Simulation summary

crystal	space group	case	theory	remark	calculated bandgap energy [eV]
ordered Hf₀.₅Zr₀.₅SSe	Cm	-	HSE06+D3	-	1.38
LaSeO₃F(010) surface	P2₁/m	thickness t = 11.1 Å	r²SCAN	doubtful: the cells may differ in a second way, such as a distortion that only some of them made, so their differences needn't come from the stated change	4.39